Computed values

Crystal, Symmetry, Case, Method, Remark, Isotropic ²⁷Al hyperfine coupling a [MHz], Axial ²⁷Al hyperfine coupling b (A∥ = a + 2b) [MHz]
alpha-Al2O3, -, "Al-site Ca neighboring Al-site Mg (CaAl–MgAl), charge -1, spin 1/2, about C1 symmetry, nucleus: Al with 6 O at 1.82 to 1.98 Å, 1.92 Å from the atom with the most spin", PBEsol on HSE06 geometries, the isotropic part lacks core polarization, -13.5, 0.68
wurtzite AlN, P6_3mc, "Al-site Ir (IrAl), charge +1, spin 1/2, about C1 symmetry, nucleus: Al with 4 N at 1.87 to 1.88 Å, 3.25 Å from the atom with the most spin", PBEsol on HSE06 geometries, the isotropic part lacks core polarization, 22.5, 2.17